At the rev-vdW-DF2 level, Si(CH$_{3}$)$_{3}$(ads) on Ir(111) shows a shortest interfacial Si–Ir bond, adsorbate Si to surface Ir of 2.44 angstrom and a d(C–Si) in the adsorbate of 1.89 angstrom. According to rev-vdW-DF2, SiCH3 on the Si-terminated IrSi(011) surface (axes b < a < c) has a shortest interfacial Si–Ir bond, adsorbate Si to surface Ir of 2.41 angstrom, a shortest Si-Si bond length at the adsorbate/surface interface of 2.57 angstrom, a d(C–H) in the adsorbate of 1.10 angstrom and a d(C–Si) in the adsorbate of 1.88 angstrom.